Crystal & Case & Method & sum of As atomic spin populations [electrons] & sum of Ga atomic spin populations [electrons] & sum of Ta atomic spin populations [electrons] \\
\hline
GaAs & Ta interstitial ($\mathrm{Ta_{i}}$), charge +1, spin 1, about C3v symmetry & PBEsol on HSE06 geometries & 0.61 & 0.33 & 1.06 \\